Calculations on Mg₂Ga₂O₅ (C2/m, monoclinic) with DFT-r2SCAN yield a density ρ of 4.99 g/cm3 and an energy relative to the most stable decomposition products of 32 meV atom⁻¹.

Calculations on V₅Fe₁₀Ga₄Si (I4/m, tetragonal) with DFT-r2SCAN yield a density ρ of 7.80 g/cm3, an energy relative to the most stable decomposition products of 24 meV atom⁻¹, a cohesive energy Ec of 4.50 eV/atom and a DOS at EF of 0.39 per eV per atom.

With DFT-r2SCAN, we obtain for Ca₂MgO₃ (Imm2, orthorhombic) a density ρ of 3.34 g/cm3, an energy relative to the most stable decomposition products of 65 meV atom⁻¹ and a cohesive energy Ec of 5.47 eV/atom.

With DFT-r2SCAN, we obtain for KMn₂H₆ (Fm3̄m, cubic) a density ρ of 2.47 g/cm3, an energy relative to the most stable decomposition products of 105 meV atom⁻¹, a cohesive energy Ec of 2.40 eV/atom and a DOS at EF of 0.07 per eV per atom.